{"formula": "Nb4SnC2", "sg": "Cmcm", "xc": "r2SCAN, for the best-conducting or the mean polarisation", "remark": "above a zero of ε1 at 1.40 eV that is too damped to count", "E_pl of the lowest plasmon mode (best-conducting or average polarization) [eV]": 19.85}
{"formula": "NiAs-type ScTe", "sg": "P63/mmc", "case": "wavelength: 633, thickness: 10", "xc": "r2SCAN, for the best-conducting or the mean polarisation", "E_pl of the lowest plasmon mode (best-conducting or average polarization) [eV]": 2.00}
{"formula": "ZrTa2N4", "sg": "Cmcm", "xc": "r2SCAN, for the best-conducting or the mean polarisation", "remark": "above a zero of ε1 at 2.25 eV that is too damped to count", "E_pl of the lowest plasmon mode (best-conducting or average polarization) [eV]": 15.90}
{"formula": "CsCl-type nickel monosilicide", "xc": "r2SCAN, for the best-conducting or the mean polarisation", "remark": "above a zero of ε1 at 0.87 eV that is too damped to count", "E_pl of the lowest plasmon mode (best-conducting or average polarization) [eV]": 21.81}
{"formula": "Fe3GaGe2", "sg": "P6/mmm", "case": "wavelength: 413, thickness: 10", "xc": "r2SCAN, for the best-conducting or the mean polarisation", "remark": "above a zero of ε1 at 0.36 eV that is too damped to count", "E_pl of the lowest plasmon mode (best-conducting or average polarization) [eV]": 18.03}
{"formula": "In8S", "sg": "I4/mmm", "xc": "r2SCAN, for the best-conducting or the mean polarisation", "E_pl of the lowest plasmon mode (best-conducting or average polarization) [eV]": 11.73}
{"formula": "Zr4Al2S", "sg": "C2/m", "xc": "r2SCAN+rVV10, for the best-conducting or the mean polarisation", "remark": "above a zero of ε1 at 1.41 eV that is too damped to count", "E_pl of the lowest plasmon mode (best-conducting or average polarization) [eV]": 16.80}
{"formula": "Ca7Sb3N2", "sg": "I4/mmm", "xc": "r2SCAN, for the best-conducting or the mean polarisation", "remark": "above a zero of ε1 at 1.09 eV that is too damped to count", "E_pl of the lowest plasmon mode (best-conducting or average polarization) [eV]": 13.00}
{"formula": "La2Au", "sg": "Pnma", "xc": "r2SCAN+D4, for the best-conducting or the mean polarisation", "remark": "above a zero of ε1 at 0.54 eV that is too damped to count", "E_pl of the lowest plasmon mode (best-conducting or average polarization) [eV]": 11.12}
{"formula": "Nd2RuC4", "sg": "Ibam", "xc": "r2SCAN, for the best-conducting or the mean polarisation", "remark": "above a zero of ε1 at 0.48 eV that is too damped to count", "E_pl of the lowest plasmon mode (best-conducting or average polarization) [eV]": 14.11}
{"formula": "HfCu", "sg": "P4/nmm", "xc": "r2SCAN, for the best-conducting or the mean polarisation", "remark": "above a zero of ε1 at 1.20 eV that is too damped to count", "E_pl of the lowest plasmon mode (best-conducting or average polarization) [eV]": 13.25}
{"formula": "SrNiSn2", "sg": "Cmcm", "xc": "r2SCAN, for the best-conducting or the mean polarisation", "remark": "above a zero of ε1 at 1.91 eV that is too damped to count", "E_pl of the lowest plasmon mode (best-conducting or average polarization) [eV]": 12.47}
{"formula": "Cu3Zn", "sg": "P-6m2", "xc": "r2SCAN, for the best-conducting or the mean polarisation", "E_pl of the lowest plasmon mode (best-conducting or average polarization) [eV]": 12.45}
{"formula": "hexagonal ditungsten trinitride", "xc": "r2SCAN, for the best-conducting or the mean polarisation", "remark": "above a zero of ε1 at 1.02 eV that is too damped to count", "E_pl of the lowest plasmon mode (best-conducting or average polarization) [eV]": 16.06}
{"formula": "beta-ditantalum hydride", "xc": "r2SCAN, for the best-conducting or the mean polarisation", "remark": "above a zero of ε1 at 1.45 eV that is too damped to count", "E_pl of the lowest plasmon mode (best-conducting or average polarization) [eV]": 22.05}
{"formula": "CoPbSi", "sg": "F-43m", "xc": "r2SCAN, for the best-conducting or the mean polarisation", "remark": "above a zero of ε1 at 1.36 eV that is too damped to count", "E_pl of the lowest plasmon mode (best-conducting or average polarization) [eV]": 15.14}